First-principles data

amorphous-phase InGaZnO₄, In atom (bonded to 5 O at 2.06 to 2.51 Å), defect-free, quenched sample 4; HSE06 on r²SCAN geometries (remark: such values missed their lab check, which had only other elements; a learned potential made the glass); quadrupole coupling C_Q of ¹¹⁵In: 307 MHz